Computed values

We ran PBEsol on a neutral V-on-Ti antisite in Ta3TiVC5 (space group R3m) (40-atom cell, from the pure elements) and found that its formation energy is 1.19 eV.
We ran PBEsol+D3(BJ) on the Ag(Cu)⁰ defect (8-fold site) in tetragonal AgCu₂Al (space group P4mm) (32-atom supercell, elemental reference states) (remark: doubtful: it includes the strain energy of another functional's geometry) and found that its formation energy is 0.17 eV.
We ran SG4 on the Ge(Sn)⁰ defect (site 1 of 6) in monoclinic Sn₃Ge₄ (space group Cm) (in the tin-rich limit, using a cell of 42 atoms) (remark: doubtful: it includes the strain energy of another functional's geometry) and found that its formation energy is -0.01 eV.
When the V(Au)⁰ defect in tetragonal AuAg₂In (space group I4/mmm) (36-atom supercell, elemental reference states) is calculated with r2SCAN+SOC (remark: doubtful: it includes the strain energy of another functional's geometry), the formation energy is 0.78 eV.
We ran HSE06 on the V(P)⁰ defect in tetragonal Ba₂Ca₂PBiO (space group I4mm) (35-atom supercell, elemental reference states) (remark: doubtful: it includes the strain energy of another functional's geometry) and found that its formation energy is 3.87 eV.
When the As(P)⁰ defect (site 2 of 4) in monoclinic Ga₇P₄As₃ (space group Cm) (42-atom supercell, elemental reference states) is calculated with PBEsol, the formation energy is 0.18 eV.
When the V(Pt)⁰ defect in monoclinic IrPt₂S₆ (space group C2/m) (27-atom supercell, elemental reference states) is calculated with r2SCAN+D3(BJ), the formation energy is 3.43 eV.
When a neutral In vacancy (site 2 of 3) in In3GaAs4 (space group P3m1) (32-atom cell, from the pure elements) is calculated with PET-OMAD-S (machine-learned potential), the formation energy is 3.11 eV.
We ran SOGGA on the Si(Rh)⁰ defect (11-fold site) in tetragonal NbRh₅Si (space group P4/mmm) (28-atom supercell, elemental reference states) (remark: doubtful: it includes the strain energy of another functional's geometry) and found that its formation energy is -0.63 eV.
We ran PBEsol on the V(In)⁰ defect (site 2 of 2) in tetragonal Ti₁₂PtIn₃ (space group P4/mmm) (32-atom supercell, elemental reference states) and found that its formation energy is 3.61 eV.
When the Pd(V)⁰ defect in hexagonal V₃Pd₄ (space group P6/mmm) (in the palladium-rich limit, using a cell of 28 atoms) is calculated with SevenNet-0 (machine-learned potential), the formation energy is -0.34 eV.
When a neutral In vacancy (next to 2 As and 2 Sb) in In3Al3As4Sb2 (space group C222) (24-atom cell, from the pure elements) is calculated with PET-OMAD-S (machine-learned potential), the formation energy is 2.63 eV.